DFT results

Within DFT (r2SCAN), orthorhombic Sc5Ga6Al (#71) is found to have a Bader partial charge averaged over Sc sites of 1.35 e, a Bader partial charge averaged over Ga sites of -1.13 e and a Bader partial charge averaged over Al sites of 0.06 e.
Within DFT (r2SCAN), tetragonal Pd15Cu4Au (#123) is found to have a Re ε_r at 633 nm wavelength of -13 and an Im(ε) at 633 nm of 18.